First-principles data

r2SCAN+D3(BJ) run on Hf5In3 (space group P4/mmm), (110) surface, 4.3 Å film finished: calculated bandgap energy = 0.00 eV